Computed values

Formula  Space group  Case  Method  Remark  Result
NiAuO$_2$  P6$_3$/mmc, no. 194  -  HSE12s  -  density of states within about 0.2 eV of the Fermi energy 0.325 states/eV per atom; spin polarization near the Fermi level 63.93 %; largest single-site spin moment (m$_{max}$) 1.655 μB
ZnPtMo  P4mm, no. 99  -  LDA  -  density of states within about 0.2 eV of the Fermi energy 0.612 states/eV per atom
MoP$_2$ (molybdenum diphosphide)  Cmc2$_1$, no. 36  (100) biaxial strain, ε = +1%  r2SCAN+rVV10  -  density of states within about 0.2 eV of the Fermi energy 0.154 states/eV per atom; strain energy 3.668 meV atom⁻¹; mean in-plane stress σ$_∥$ (positive = tensile) 4.016 GPa
GeSc2STe3  R3m  +1% biaxial strain in the (0001) plane  r2SCAN+rVV10  -  density of states within about 0.2 eV of the Fermi energy 0.251 states/eV per atom; strain energy 1.757 meV atom⁻¹; mean in-plane stress σ$_∥$ (positive = tensile) 1.057 GPa
AgAu  P$\bar{6}$m2, no. 187  -  r2SCAN  -  density of states within about 0.2 eV of the Fermi energy 0.227 states/eV per atom; mean magnitude of the group velocity on the Fermi surface 12.75 10⁵ m/s
SrAgIn  C2/m  -  HISS  -  density of states within about 0.2 eV of the Fermi energy 0.409 states/eV per atom
HfVWSi6  Fmm2  -  LDA  -  density of states within about 0.2 eV of the Fermi energy 0.251 states/eV per atom
HfMo3N4  I4/mmm  -  BEEF-vdW  -  density of states within about 0.2 eV of the Fermi energy 0.693 states/eV per atom
Sc3N2  P-3m1  -  mBEEF  -  density of states within about 0.2 eV of the Fermi energy 0.352 states/eV per atom
1T-VSe2  P-3m1  -1.6% biaxial strain in the (0001) plane  rVV10  -  density of states within about 0.2 eV of the Fermi energy 0.561 states/eV per atom; mean magnitude of the group velocity on the Fermi surface 3.233 10⁵ m/s; spin polarization near the Fermi level -3.75 %; largest single-site spin moment (m$_{max}$) 0.665 μB; strain energy 3.682 meV atom⁻¹; mean in-plane stress σ$_∥$ (positive = tensile) -1.761 GPa
CuIrZr  Cmcm, no. 63  -  optB88-vdW  -  density of states within about 0.2 eV of the Fermi energy 0.560 states/eV per atom
Mo3AlGa2Sb3  Fmm2  -0.8% biaxial strain in the (100) plane  r2SCAN+SOC  -  density of states within about 0.2 eV of the Fermi energy 0.100 states/eV per atom; strain energy 2.618 meV atom⁻¹; mean in-plane stress σ$_∥$ (positive = tensile) -3.126 GPa
ZrPtSe2Te2  P3m1  +0.75% uniaxial strain along [11-20]  LDA  -  density of states within about 0.2 eV of the Fermi energy 0.237 states/eV per atom
LuY3Ag2  P4/mmm  -  HSE06  -  density of states within about 0.2 eV of the Fermi energy 0.837 states/eV per atom
WTi2ZrC4  R3m  -  r2SCAN  -  density of states within about 0.2 eV of the Fermi energy 0.235 states/eV per atom
CoNbTi$_4$  P4/mmm, no. 123  +6.75% shear, axes [001] and [100]  r2SCAN  -  density of states within about 0.2 eV of the Fermi energy 1.028 states/eV per atom; spin polarization near the Fermi level 2.53 %; strain energy 12.70 meV atom⁻¹; shear stress τ 3.693 GPa
Ni$_2$Ti  Cmcm, no. 63  ε_[010] = +2%, uniaxial  r2SCAN+rVV10  doubtful: the average over energy may be far from the value at the Fermi level itself, and can even change the other way  density of states within about 0.2 eV of the Fermi energy 0.846 states/eV per atom
TaSc$_2$Mg  Cmmm, no. 65  -  PBEsol  -  density of states within about 0.2 eV of the Fermi energy 1.155 states/eV per atom; mean magnitude of the group velocity on the Fermi surface 2.488 10⁵ m/s; direction-averaged ω$_p$ 3.728 eV; mean ρ$_0$ × λ over crystal directions 12.04 10⁻¹⁶ Ω m²
Cu$_4$Pd$_3$Ir  P4/mmm, no. 123  lattice parameters set to IrPd$_3$Zn$_4$ values  HSE06  -  density of states within about 0.2 eV of the Fermi energy 0.670 states/eV per atom
Ta2Si3C4Ge  I-4m2  -  MS-PBEl  -  density of states within about 0.2 eV of the Fermi energy 0.527 states/eV per atom
CrGe4  Im-3m  -  PBEsol  -  density of states within about 0.2 eV of the Fermi energy 0.639 states/eV per atom; spin polarization near the Fermi level 23.62 %; G$_{VRH}$ 50.91 GPa; modulus of elasticity (Hill average) 129.2 GPa; elastic constant C$_{11}$ 137.9 GPa; elastic constant C$_{12}$ 70.80 GPa
Ti2WSi2  P4/mbm  -  revTPSS  -  density of states within about 0.2 eV of the Fermi energy 0.395 states/eV per atom
PtTa  P4/nmm, no. 129  (100) biaxial strain, ε = +3%  optB88-vdW  -  density of states within about 0.2 eV of the Fermi energy 0.492 states/eV per atom; mean magnitude of the group velocity on the Fermi surface 5.453 10⁵ m/s; strain energy 18.00 meV atom⁻¹; mean in-plane stress σ$_∥$ (positive = tensile) 5.408 GPa
TaScC$_2$  R3m, no. 160  -  sX-LDA  -  density of states within about 0.2 eV of the Fermi energy 0.232 states/eV per atom; mean magnitude of the group velocity on the Fermi surface 2.481 10⁵ m/s